Calculated properties

Crystal & Space group & Case & Theory & Remark & Result \\
\hline
RhGaSe$_{3}$ & - & neutral Rh monovacancy in a sheet, 20-atom simulation cell & r²SCAN & - & thickness between the outermost atoms 7.043 Å \\
MnIr$_{2}$Co & #119 & - & GGA-PBEsol & - & net spin moment 0.58 μB per atom \\
In5As2Sb3 & R-3m & - & HSE & doubtful: it includes the strain energy of another functional's geometry & enthalpy of formation -0.03 eV atom⁻¹ \\
YAgTeSe & #10 & - & GGA-PBEsol & - & enthalpy of mixing ΔH$_{mix}$ from the P$\bar{3}$m1 end members YAgSe$_{2}$ and YAgTe$_{2}$ 15.21 meV atom⁻¹ \\
CaY$_{3}$ & #187 & (11$\bar{2}$0) slab, t$_{film}$ = 7.2 Å & HISS & doubtful: it includes the strain energy of another functional's geometry & surface energy per unit area 0.86 J m⁻² \\
Li$_{4}$BaAs$_{2}$ & #166 & Si-for-As substitution, sublattice concentration 1/14 & r²SCAN & doubtful: the moment doesn't fit the electron count, so bands are partly filled on this k-mesh & M$_{tot}$ per cell 0.854 Bohr magnetons; highest spin magnetic moment among all atomic sites 0.227 Bohr magnetons \\
Ga$_{3}$AlPAs$_{3}$ & #156 & neutral Ga monovacancy (next to 3 As and 1 P), supercell size: 32 atoms, reference: pure elements & DFT-LDA & doubtful & formation energy 3.37 eV \\
GaAlPSb & P2/m & - & r2SCAN+D3(BJ) & - & theoretical HOMO-LUMO gap 0.000 eV \\
Li$_{3}$LuBr$_{6}$ & #5 & neutral Br monovacancy (site 2 of 3), 30-atom simulation cell & optB88-vdW & - & M$_{tot}$ per cell 1.002 Bohr magnetons; highest spin magnetic moment among all atomic sites 0.200 Bohr magnetons \\
HfPd2Si2 & I4/mmm & (100) surface, 5.8 Å film & HSE & doubtful: it includes the strain energy of another functional's geometry & surface energy per unit area 1.86 J m⁻² \\
AlIr2HfSr & I-4m2 & - & optB88-vdW & - & density of states within about 0.2 eV of the Fermi energy 0.493 states/eV per atom \\
Cu2SiO3 & Cmc21 & - & GAM & - & theoretical energy gap 1.53 eV \\
CoNiSn$_{4}$ & #166 & (11$\bar{2}$0) slab, t$_{film}$ = 8.7 Å & HSE & doubtful & density of states within about 0.2 eV of the Fermi energy 0.432 states/eV per atom \\
silicon disulfide (SiS$_{2}$) & #14 & Zn-for-Si substitution, sublattice concentration 1/12 & rVV10 & - & theoretical largest eigenvalue gap in the neighborhood of the Fermi level 2.609 eV; theoretical HOMO-LUMO gap 0.000 eV \\
SrTl$_{2}$O$_{2}$ & #166 & isolated sheet, 1L & rVV10 & - & E$_{vac}$ − E$_{CBM}$ 3.01 eV \\
Ag$_{2}$Zn$_{2}$InGaS$_{6}$ & #1 & - & HSEsol & - & median photon energy of the optical transitions 6.807 eV \\
HfCoAl$_{2}$ & - & film with its surfaces parallel to the (001) planes, thickness ≈ 13 Å, indices referred to the ordered cell, Ga substituted for the outermost Al & HSE & - & density of states within about 0.2 eV of the Fermi energy 0.222 states/eV per atom \\
InGaAs2 & Pmc21 & neutral As-on-Ga antisite, 32-atom cell, from the pure elements & HSE & doubtful: it includes the strain energy of another functional's geometry & formation energy 2.29 eV \\
RbLuO$_{2}$ & #194 & (11$\bar{2}$0) slab, t$_{film}$ = 6.8 Å & HSE & - & E$_{vac}$ − E$_{CBM}$ 0.81 eV \\
ReRa2AgS2O4 & No. 139 & - & PET-MAD-S 1.6 (machine-learned potential) & - & largest normal-mode wavenumber at the simulation cell's Brillouin-zone center 735.8 1/cm \\
Pb$_{2}$Sn$_{2}$HgS$_{5}$ & #8 & - & PET-OMAD-S (machine-learned potential) & - & lowest Γ-point phonon frequency excluding acoustic modes (imaginary reported as negative) 21.67 1/cm \\
GdNi$_{4}$Si & #65 & - & GGA-PBEsol & - & density of states within about 0.4 eV of the Fermi energy 0.624 states/eV per atom; spin polarization near E$_{F}$ 2.25 %; Voigt–Reuss–Hill shear modulus 76.59 GPa; Young's modulus (Voigt–Reuss–Hill average) 199.6 GPa; highest spin magnetic moment among all atomic sites 6.953 Bohr magnetons; VRH Poisson's ratio 0.303 \\
BaGaSbF & #129 & (101) slab, t$_{film}$ = 8.3 Å & HSE & doubtful: it includes the strain energy of another functional's geometry & surface energy per unit area 0.27 J m⁻² \\
Ta$_{2}$CrFe$_{2}$Ru & #12 & - & SevenNet-l3i5 (machine-learned potential) & - & enthalpy of formation -0.20 eV atom⁻¹ \\